Calculated properties

Compound	Functional	Si-H distance to the leaving ligand in the reactant [Å]	Total Wiberg-Mayer bond order to the leaving ligand	Relaxed force constant of the bond that breaks [N/m]	Bader charge on the leaving ligand in the reactant [e]	Electronic dissociation energy to unrelaxed fragments [kJ/mol]
the gas-phase reaction SiH2F2 → SiHF2 + H	PBE0-D3(BJ)	1.473	0.90	299	-0.67	400
gas-phase reaction SiCpH3 → SiCpH2 + H	PBE0-D3(BJ)	1.487	0.95	279	-0.68	382
the gas-phase reaction SiH3Cl → SiH2Cl + H	PBE0-D3(BJ)	1.480	0.94	290	-0.66	382